1. GeO2 on Ge(001), Ge atom (bonded to 3 Ge at 2.53 to 2.62 Å; 0.0 Å from the defect's centre; 1.1 Å into the Ge from the interface) at a Ge dangling bond (backed by three Ge) (charge -1; 1.1 Å into the Ge from the interface) in a stack: HSE06 (remark: one small model of the interface) ground-state Ge partial charge from intrinsic atomic orbitals -0.02 e